{"formula": "reaction Zr(CH3O)(MeCp)(CH3)* → Zr(CH3O)(CH3)* + (MeCp)* on Si-terminated ZrSi2(021) (axes c < a < b)", "xc": "rev-vdW-DF2", "breaking Zr-C bond distance at the TS [Å]": 2.64, "ν‡ (magnitude of the imaginary frequency, fixed slab) [1/cm]": 92, "net Bader charge of the adsorbate at the transition state [e]": 0.46, "zero-point energy correction to the forward activation energy [eV]": -0.13}